Calculated properties

Crystal  Symmetry  System  Functional  Remark  ¹⁷⁷Hf isotropic hyperfine parameter a$_{iso}$ [MHz]  Axial part (A∥ − A$_{iso}$)/2 of the ¹⁷⁷Hf hyperfine tensor [MHz]
monoclinic HfO2  P21/c  In on Hf's site next to interstitial Li, charge -1, spin 1/2, about C1 symmetry, nucleus: Hf with 7 O at 2.07 to 2.24 Å and 1 Li at 2.53 Å, with the most spin  PBEsol on HSE06 geometries  hardly checked against measurements for such a metal; this charge is never the stable one; the orbital term is left out, and may be large; the isotropic part lacks core polarization  -7.97  6.71